{"compound": "Ni₄PtGa₃", "space_group": "Pmma, orthorhombic", "method": "r²SCAN", "DOS at EF [per eV per atom]": 0.55}
{"compound": "Zr₆RuZn", "space_group": "I4/mmm, tetragonal", "method": "r²SCAN", "DOS at EF [per eV per atom]": 0.71}
{"compound": "Sc₅Rh₄Pd", "space_group": "P4/mmm, tetragonal", "method": "r²SCAN", "DOS at EF [per eV per atom]": 0.43}
{"compound": "BaCaAu₄Bi₂", "space_group": "R-3m, rhombohedral", "method": "r2SCAN+rVV10", "DOS at EF [per eV per atom]": 0.42}
{"compound": "La₂Pd₄BiAs₃", "space_group": "P-4m2, tetragonal", "method": "r²SCAN", "DOS at EF [per eV per atom]": 0.59}
{"compound": "Y₂Zn₃", "space_group": "Cmcm, orthorhombic", "method": "r²SCAN", "DOS at EF [per eV per atom]": 0.68}
{"compound": "Gd₄Ni₂Zn₃", "space_group": "P2/m, monoclinic", "method": "r²SCAN", "DOS at EF [per eV per atom]": 0.58}
{"compound": "Zr₄Au₂In₅", "space_group": "P2/m, monoclinic", "method": "r²SCAN", "DOS at EF [per eV per atom]": 0.50}
{"compound": "Pd₄AuBi", "space_group": "C2/m, monoclinic", "method": "r²SCAN", "DOS at EF [per eV per atom]": 0.44}
{"compound": "Y₂Zr₃Ga₄", "space_group": "P2₁/c, monoclinic", "method": "r²SCAN", "DOS at EF [per eV per atom]": 0.55}
{"compound": "Sr₂Ag₂Ge", "space_group": "C2/m, monoclinic", "method": "r²SCAN", "DOS at EF [per eV per atom]": 0.53}
{"compound": "BiScS₂", "space_group": "P2/c, monoclinic", "method": "r2SCAN+rVV10", "DOS at EF [per eV per atom]": 0.13}
{"compound": "Hf₅PtZn₄", "space_group": "P4/mmm, tetragonal", "method": "r²SCAN", "DOS at EF [per eV per atom]": 0.50}
{"compound": "Au₂MnAl", "space_group": "P4/mmm, tetragonal", "method": "r²SCAN", "DOS at EF [per eV per atom]": 0.28}
{"compound": "YTaGa", "space_group": "P4/nmm, tetragonal", "method": "r²SCAN", "DOS at EF [per eV per atom]": 0.36}
{"compound": "Ta3Ni2Si", "space_group": "Fd-3m", "method": "r²SCAN", "DOS at EF [per eV per atom]": 0.66}
{"compound": "CsRbPd₂O₄", "space_group": "Amm2, orthorhombic", "method": "r²SCAN", "DOS at EF [per eV per atom]": 0.15}
{"compound": "Y₂FeSi₂", "space_group": "C2/m, monoclinic", "method": "r²SCAN", "DOS at EF [per eV per atom]": 0.41}
{"compound": "Na₂MnScTe₄", "space_group": "P2/m, monoclinic", "method": "r2SCAN+rVV10", "DOS at EF [per eV per atom]": 0.27}
{"compound": "La₂Mn₃RhP₄", "space_group": "P-4m2, tetragonal", "method": "r²SCAN", "DOS at EF [per eV per atom]": 0.48}
{"compound": "Mg₃Pd₃Sn", "space_group": "Cmmm, orthorhombic", "method": "r²SCAN", "DOS at EF [per eV per atom]": 0.36}
{"compound": "PtAu₂In₆", "space_group": "Immm, orthorhombic", "method": "r²SCAN", "DOS at EF [per eV per atom]": 0.31}
{"compound": "TlPb₂Cl₆", "space_group": "P4₂/mnm, tetragonal", "method": "r2SCAN+rVV10", "DOS at EF [per eV per atom]": 0.23}
{"compound": "ZrFe4Zn", "space_group": "F-43m", "method": "r²SCAN", "DOS at EF [per eV per atom]": 1.25}